Computed values

lanthanum(III) molybdate (P4̄2₁m, No. 113), neutral Mo vacancy (V_Mo), lattice site 4e, (x, y, z) = (0.21, 0.71, 0.64), at the Mo-rich chemical potential by r²SCAN -> unrelaxed formation energy 18.30 eV, change of net moment 2 μB
SrLaGaO4 (I4mm), Li on Sr's site by DD-RSH-CAM -> transition level above valence band (+1/0) 1.28 eV, transition level below conduction band (+1/0) 4.64 eV, transition level above valence band (0/-1) 2.01 eV, transition level below conduction band (0/-1) 3.91 eV
Ba4ErRu3O12 (Cm), (11-1) surface, ending in BaO over BaO, from the bulk band edges by r²SCAN (remark: 4f levels left out) -> electron affinity 2.3 eV
BaCoO2 (P3121), (01-11) surface, ending in half a plane of Co over O by r²SCAN+U -> mean surface energy 0.96 J/m², filled surface states above valence top 0.20 eV, empty surface states below conduction bottom 0.63 eV, mean tensile surface stress averaged over directions -0.3 N/m
SrCa5S6 (C2/m), Sr on Ca's site, site 4g at 0 0.33 0, in the growth that favours it most by r²SCAN with HSE06 band edges -> formation energy with Fermi level in mid gap 0.09 eV
quartz (silica) (P3₂21, No. 154), Ga–C complex (Ga_Si–C_O) by r²SCAN (remark: C_O–Ga_Si(+3) can rearrange into a lower defect; C_O–Ga_Si(+3) may not be converged; C_O–Ga_Si(+1) has rearranged away from the named sites; C_O–Ga_Si can rearrange into a lower defect; the host may rearrange around C_O–Ga_Si(+3)) -> transition level above valence band (+3/+1) 0.82 eV
ErMn₂Si₂ (I4/mmm, No. 139), (103) slab, outermost layer Mn, subsurface Si by r²SCAN -> work function 3.9 eV
Hg₂ZnTe₃ (Cc, No. 9), Li dopant on a Hg site (Li_Hg), Wyckoff site 4a, x = 0, y = 0.08, z = 0 by r²SCAN+rVV10 with HSE06 band edges -> transition level above valence band (0/-1) 0.01 eV, transition level below conduction band (0/-1) 0.65 eV
cesium bismuth bromide (P3̄m1, No. 164), (101̄0) slab, outermost layer 2 Br, subsurface CsBiBr, 2 Br and CsBiBr, from the bulk band edges by r²SCAN+rVV10 -> electron affinity 3.5 eV
hexagonal lanthana, N dopant on an O site (N_O) by PBE0 (remark: the host may rearrange around N_O(+5); N_O(+5) may not be converged; N_O(+4) may not be converged) -> transition level above valence band (+5/+4) 1.44 eV
Sr₄AlTaO₈ (Cmmm, No. 65), neutral Sr vacancy (V_Sr), Wyckoff 4j, x = 0, y = 0.14, z = 0.5, strontium-rich growth by r²SCAN -> unrelaxed formation energy 9.66 eV
rhombohedral lanthanum gallate (R3̄c, No. 167), O vacancy (V_O) by r²SCAN with HSE06 band edges -> transition level above valence band (+2/+1) 3.38 eV, transition level below conduction band (+2/+1) 2.09 eV, transition level above valence band (+1/0) 3.44 eV, transition level below conduction band (+1/0) 2.03 eV, transition level above valence band (0/-2) 5.01 eV, transition level below conduction band (0/-2) 0.46 eV
NaPrTe₂ (Fd3̄m, No. 227), Te vacancy (V_Te) by r²SCAN+rVV10 with HSE06 band edges (remark: further charges may be stable) -> emission width at 300 K (hole capture at charge +1) 0.37 eV
ordered Hf₀.₅Zr₀.₅O₂ (Pc, No. 7), Mg dopant on a Hf site (Mg_Hf), alloy in an ordered configuration by r²SCAN -> transition level above valence band (-1/-2) 0.40 eV
Sr3Fe2O5 (Immm), (011) surface, ending in half a plane of O over Fe, O and Sr by r²SCAN+U -> moment within spheres of topmost atoms (Fe) 3.17 μB
CdGa₄P₄S (R3m, No. 160), (011̄20) slab, outermost layer S, subsurface CdGa₄P₄, from the bulk band edges by HSE06 -> ionization potential 5.9 eV
HfSiO4 (I41/amd), N on O's site next to P on Si's site by HSE06 -> metastable transition level above valence band (+4/+3) 0.52 eV, metastable transition level below conduction band (+4/+3) 6.72 eV, metastable transition level above valence band (+3/+2) 0.42 eV, metastable transition level below conduction band (+3/+2) 6.82 eV, metastable transition level above valence band (0/-1) 7.07 eV, metastable transition level below conduction band (0/-1) 0.17 eV
AgFe(SO₄)₂ (C2/m, No. 12), (001) slab, outermost layer a half layer of Ag, subsurface O, from the bulk band edges by r²SCAN+U -> ionization potential 5.9 eV
Zr₃Cu (P4/mmm, No. 123), (110) slab, outermost layer Zr₃Cu, subsurface Zr₃Cu by r²SCAN -> outer atoms move out from slab middle (Cu) -0.17 Å
Z-phase CrNbN, (110) slab, outermost layer CrNbN, subsurface CrNbN by r²SCAN -> tensile surface stress averaged over directions 2.0 N/m
Li₅NbO₅ (C2/m, No. 12), Li vacancy (V_Li), Wyckoff site 2a, x = 0, y = 0, z = 0 by r²SCAN with HSE06 band edges -> zero phonon line (electron capture at charge 0) 3.30 eV, relaxation energy (electron capture at charge 0) 1.40 eV, mean phonon energy (electron capture at charge 0) 63 meV, lower bound on the Huang Rhys factor (electron capture at charge 0) 22.2, classical barrier to nonradiative capture (electron capture at charge 0) 0.65 eV, emission peak if radiative (electron capture at charge 0) 1.90 eV
La3CrWO6S3 (P63/m), neutral O vacancy, O-rich by r²SCAN -> unrelaxed formation energy 5.60 eV, change of net moment 0.0 μB
Zr₃ZnO (Cmcm, No. 63), (010) slab, outermost layer a half layer of O, subsurface Zr by r²SCAN -> work function 3.5 eV
magnesium sulfide (F4̄3m, No. 216), (100) slab, outermost layer a half layer of Mg, subsurface S by r²SCAN -> surface energy 1.1 J/m²
Ca3YSe4 (Cmmm), (110) surface, ending in half a plane of Ca over 2 Se by r²SCAN+rVV10 -> tensile surface stress averaged over directions 0.0 N/m
SmBr3 (Cmcm), (010) surface, ending in Br over 2 Br by r²SCAN+rVV10 -> surface energy 0.1 J/m²
Rb2Pt(CN)4 (Imma), (100) surface, ending in half a plane of Rb over N by r²SCAN -> tensile surface stress averaged over directions -0.3 N/m
Cd7ZnTe8 (F-43m), self-trapped hole by r²SCAN+rVV10 (remark: no self-trapped carrier was found) -> trapping energy 0.00 eV
LiBa2Cu3O6 (Fmmm), (001) surface, ending in half a plane of Ba over 2 O, from the bulk band edges by HSE06 -> electron affinity 0.8 eV
LiYbCu₂P₂ (P3̄m1, No. 164), (011̄1) slab, outermost layer a half layer of Li, subsurface Cu by r²SCAN -> tensile surface stress averaged over directions 1.2 N/m
cubic gallium antimonide, vacancy–Te complex (V_Ga–Te_Sb) by HSE06 -> transition level above valence band (0/-1) 0.05 eV, transition level below conduction band (0/-1) 0.70 eV, transition level above valence band (-1/-2) 0.25 eV, transition level below conduction band (-1/-2) 0.50 eV
ordered MgBr₀.₅Cl₁.₅ (R3̄m, No. 166), small hole polaron by r²SCAN+rVV10 -> trapping energy 0.65 eV, level above valence band 1.85 eV, distortion energy 1.20 eV, hopping barrier 0.45 eV